First-principles data

## Ce2ZrO6 (P-3m1), +1.6% biaxial strain in the (0001) plane, other dimensions held
PBE results
remark: without LO-TO splitting
ω_max(Γ): 540 cm^-1

## B2 TiZn
PBEsol results
remark: without LO-TO splitting
ω_max(Γ): 234 cm^-1

## Al2NP (P3m1), -0.5% biaxial strain in the (0001) plane
SevenNet-l3i5 (machine-learned potential) results
remark: without LO-TO splitting
ω_max(Γ): 614 cm^-1

## InGaS2 (R3m)
PBE+D3(BJ) results
remark: without LO-TO splitting
ω_max(Γ): 328 cm^-1

## GaNO4 (I-4)
PBEsol results
remark: without LO-TO splitting
ω_max(Γ): 901 cm^-1

## ScInN₂ (C2/m), -1.5% (001) biaxial strain
PBEsol results
remark: without LO-TO splitting
ω_max(Γ): 599 cm^-1

## IrAgCuIn (Pmmm)
SevenNet-0 (machine-learned potential) results
remark: without LO-TO splitting
ω_max(Γ): 184 cm^-1

## In₂CrO₆ (P-31m), uniaxial strain ε = -3% along [0001]
PBEsol results
remark: without LO-TO splitting
ω_max(Γ): 749 cm^-1

## LaLuO₃ (R-3c)
LDA results
remark: without LO-TO splitting
ω_max(Γ): 679 cm^-1

## Ca₆PSbCl₆ (P4/mmm), constrained to the Ca₆PAsCl₆ lattice
PET-OMAD-S (machine-learned potential) results
remark: without LO-TO splitting
ω_max(Γ): 335 cm^-1

## Au₆InSn (P4/mmm)
MACE-MPA-0 (machine-learned potential) results
remark: without LO-TO splitting
ω_max(Γ): 115 cm^-1

## Al3AsSb2 (P3m1)
PET-OMat-S (machine-learned potential) results
remark: without LO-TO splitting
ω_max(Γ): 351 cm^-1